Calculated properties

Formula & Symmetry & Functional & Computed energy gap [eV] \\
\hline
KS & Immm, No. 71 & DFT (LDA) & 1.36 \\